Computed values

At the r2SCAN ΔSCF level, the nearest metal to an H on metal at an O vacancy holding one H (charge +1) in In-Ga-Zn oxide (amorphous, 10:1:1 metal atomic ratio) (remark: not checked against measurements; a learned potential made the glass; without the cell's charged background, about 0.2 eV higher per unit of positive charge) shows a site-averaged In 3d CLS (11 In sites, site BE minus mean In BE in the defect-free film) of 0.32 eV, a lowest shift in In 3d core-electron binding energy (ΔCEBE) among 11 indium sites, measured from the indium mean in the defect-free film of 0.13 eV, a shift in In 3d core-electron binding energy (ΔCEBE) from the In average of the film without defects, maximum of 11 indium sites of 0.64 eV, an average In 3d BE shift for the 7 sites with 4 O and 1 H nearest neighbors (vs. the In mean in the defect-free film) of 0.24 eV and an average In 3d BE shift for the 3 sites with 5 O and 1 H nearest neighbors (vs. the In mean in the defect-free film) of 0.39 eV. At the transition-state theory on rev-vdW-DF2//r2SCAN+rVV10 level, the reaction Ru(tmm)(CO)3 → Ru(tmm)(CO)2* + CO (Ru(tmm)(CO)3 = tricarbonyl(trimethylenemethane)ruthenium) at a full inhibitor layer of acetic acid (bound by AcOH + OH* → C2H3O2* + H2O; 4.5 per nm²) on hydroxylated ZrO<sub>2</sub>(-111) in the monoclinic phase, with 4.5 bridging OH/nm² (supercell area 1.33 nm², p<sub>gas</sub> = 10 Pa) (remark: not checked against measurements; from a constrained structure, not a true saddle; the final products' energy is unknown; with estimated vibrations) shows a log10(r<sub>net</sub> / s⁻¹) per site at 150 °C, competing reactions neglected of -37.9, a log10(r<sub>net</sub> / s⁻¹) per site at 250 °C, competing reactions neglected of -30.8 and a log10(r<sub>net</sub> / s⁻¹) per site at 350 °C, competing reactions neglected of -25.9.